DFT results

1. monoclinic ordered ZnS0.1Te0.9 in Cm, #8: DD-r2SCANH theoretical widest gap near the Fermi level 1.865 eV, theoretical gap between filled and empty levels 1.865 eV
2. monoclinic Mg2CuInSe4 in Cm, #8: HSEsol theoretical widest gap near the Fermi level 0.932 eV, theoretical gap between filled and empty levels 0.932 eV
3. BeZnGe2N4 in I-4: DFT-HSE06 theoretical widest gap near the Fermi level 3.868 eV, theoretical gap between filled and empty levels 3.868 eV
4. monoclinic MgCd3Zn2O6 in Cm, #8, neutral O monovacancy (site 6 of 6), supercell of 24 atoms: RS-DDH theoretical widest gap near the Fermi level 1.876 eV, theoretical gap between filled and empty levels 1.876 eV
5. rhombohedral magnesium selenide in R3m, #160, Se-site I (site 3 of 3), sublattice concentration 1/12: DFT-PBEsol (remark: doubtful: the moment doesn't fit the electron count, so bands are partly filled on this k-mesh) theoretical widest gap near the Fermi level 2.009 eV, theoretical gap between filled and empty levels 0.000 eV; vs observed: undoped MgSe (zincblende, F-43m): band gap 4.0 eV
6. cubic Cs2RbFeF6 in Fm-3m, #225: HISS (remark: doubtful) theoretical widest gap near the Fermi level 6.481 eV
7. monoclinic GaAl2Sb3 in Cc, #9, Sb-site Te (site 1 of 3), x_Te = 16.7%: DFT-PBEsol theoretical widest gap near the Fermi level 0.611 eV, theoretical gap between filled and empty levels 0.000 eV
8. double perovskite Sr2AlTaO6 in Fm-3m, Ag substituting for Sr, 1 in 8: DFT-r2SCAN theoretical widest gap near the Fermi level 4.267 eV, theoretical gap between filled and empty levels 0.000 eV
9. rhombohedral Ga7N3As4 in R3, #146, neutral Ga monovacancy (site 1 of 3), supercell of 42 atoms: DFT-HSE06 theoretical widest gap near the Fermi level 0.299 eV, theoretical gap between filled and empty levels 0.000 eV
10. trigonal In5AlP2As4 in P3m1, #156: DD-r2SCANH theoretical widest gap near the Fermi level 1.013 eV, theoretical gap between filled and empty levels 1.013 eV
11. MgCd5STe5 in P3m1, neutral Cd-on-Te antisite (site 1 of 5), 36-atom cell: DFT-HSE06 theoretical widest gap near the Fermi level 0.833 eV, theoretical gap between filled and empty levels 0.000 eV, largest spin moment on one atom 0.163 μB
12. tetragonal Zr2TiGeO8 in I-4, #82: B1WC theoretical widest gap near the Fermi level 4.793 eV, theoretical gap between filled and empty levels 4.793 eV